Simulation summary

rhombohedral NaNdS2 (sodium neodymium sulfide) in #166 (-0.5% (0001) biaxial strain) was studied in r2SCAN0+D4, where its maximum atom-resolved spin moment equals 2.988 μB. Within PBE, tetragonal NiMn intermetallic in #123 is found to have a maximum atom-resolved spin moment of 2.783 μB. tetragonal Zn2TiMnO6 (zinc titanium manganese oxide) in #123 was studied in AM05 (remark: not the ground state), where its maximum atom-resolved spin moment equals 2.419 μB. Within BLYP, Cs2NaCrF6 in Fm-3m is found to have a maximum atom-resolved spin moment of 2.748 μB.